First-principles data

Q: What does r2SCAN give for Ac2GaSi [P21/m]?
A: The Ac-6d N(EF) per eV per Ac atom is 0.57, the Ac-5f N(EF) per eV per Ac atom is 0.068, the Ga-4s N(EF) per eV per Ga atom is 0.011, the Ga-4p N(EF) per eV per Ga atom is 0.19 and the Si-3p N(EF) per eV per Si atom is 0.13.

Q: What does r2SCAN give for BaPdIrO6 [P312]?
A: The atomic volume is 15 Å³ per atom.

Q: What does r2SCAN give for MoRh2B4 [Immm]?
A: The atomic volume is 9 Å³ per atom.

Q: What does r2SCAN give for Ca3PuO6 [R-3]?
A: The E_f is -3.1 eV/atom.

Task: estimate the HSE06 result for Na7O2I2Cl [I4/mmm].
Answer: calculated minimum direct band gap 3.64 eV, calculated Eg^SOC 3.59 eV and calculated Eg^dir (with SOC) 3.59 eV

Q: What does r2SCAN give for Na2PbRu3O8 [R3m]?
A: The E_above_hull is 57 meV per atom, the cohesive energy (E_coh) is 4.62 eV/atom, the calculated density is 6.23 g/cm³ and the spin-orbit-corrected formation energy per atom is -1.280 eV/atom.

Q: What does r2SCAN give for the 121Sb Mössbauer spectrum of YRuSb [Pnma]?
A: The isomeric shift of Sb referred to InSb is 2.47 mm/s, the Sb quadrupole interaction eQV_zz is -2.44 mm/s, the electric field gradient (EFG) Vzz at antimony nuclei is 5.57 ×10²¹ V/m² and the Sb quadrupolar asymmetry parameter ηQ is 0.27.

Q: What does r2SCAN give for Sr5Pd6P6 [Pmma]?
A: The plasma frequency is 3.12 eV, the Fermi velocity vF (rms) is 4.79 ×10⁵ m/s, the ρλ is 28.1 ×10⁻¹⁶ Ω m², the ħω_p,min is 1.69 eV, the maximum plasma frequency is 4.42 eV and the best-axis ρλ is 14.4 ×10⁻¹⁶ Ω m².